Ge2SbScTe5 (P3m1), +1% uniaxial strain along [1-100]
functional: HSE06
computed bandgap: 0.6 eV

MoNa3F6 (No. 225), at p = 15 GPa
functional: HSE06@PBE
computed bandgap: 2.4 eV